Simulation summary

formula	symmetry	method	result
V₂MgSr₃O₉	#164	r²SCAN	electron mass (in the ab plane) 1.2 m_e; electron mass (along c) 1.4 m_e
VKOBr₄	#5	r²SCAN+rVV10	electron mass (at 10° from c) 1.4 m_e; electron mass (at 10° from the normal to the bc plane) 8.1 m_e; electron mass (along b) 15 m_e
Mo₆Fe₆LaSr₁₁O₃₆	#1	r²SCAN+U	electron mass (along a) 0.65 m_e
MnBaBr₄	#141	r²SCAN+U+rVV10	electron mass (in the ab plane) 1.7 m_e; electron mass (along c) 1.4 m_e
ScLiSeS	#160	r²SCAN	electron mass (in the ab plane) 0.55 m_e; electron mass (along c) 0.83 m_e
DyCsGeI₆	#149	r²SCAN+rVV10	electron mass (in the ab plane) 2.7 m_e; electron mass (along c) 5.7 m_e
Sr₂BrClF₂	#99	r²SCAN	electron mass (in the ab plane) 0.45 m_e; electron mass (along c) 0.93 m_e
SrAl2(SeO3)4	P-1	r²SCAN	electron mass (at 11° from the normal to the bc plane) 1.5 m_e; electron mass (at 10° from [111]) 2.7 m_e; electron mass (at 32° from [01−1]) 18 m_e
La4Cu6MgS10	P-1	r²SCAN	electron mass (at 12° from [10−1]) 0.87 m_e; electron mass (at 13° from the normal to the ac plane) 1.8 m_e; electron mass (at 16° from [101]) 2.3 m_e
Cs2CaI3Br	Immm	r²SCAN+rVV10	electron mass (along b) 0.45 m_e; electron mass (along a) 0.46 m_e
BiMgNa	#129	r²SCAN+rVV10	electron mass (in the ab plane) 0.069 m_e; electron mass (along c) 0.093 m_e
CdGaWO5	C2/c	r²SCAN+U	electron mass (along b) 0.40 m_e; electron mass (at 13° from the normal to the bc plane) 0.46 m_e; electron mass (at 13° from c) 0.54 m_e
ordered Sr₃Sb₁.₅As₀.₅	#14	r²SCAN+rVV10	electron mass (at 19° from a) 0.22 m_e; electron mass (along b) 0.23 m_e; electron mass (at 19° from the normal to the ab plane) 0.25 m_e
Ca₃KSbO₆	#167	r²SCAN	electron mass (in the ab plane) 0.43 m_e; electron mass (along c) 0.45 m_e
Ba₃Ge₄P₆	#11	r²SCAN+rVV10	electron mass (along a) 0.16 m_e; electron mass (normal to the ab plane) 1.2 m_e; electron mass (along b) 1.9 m_e
HgCdSe2	Pmn21	r²SCAN+rVV10	electron mass (along a) 0.027 m_e; electron mass (along b) 0.030 m_e; electron mass (along c) 0.030 m_e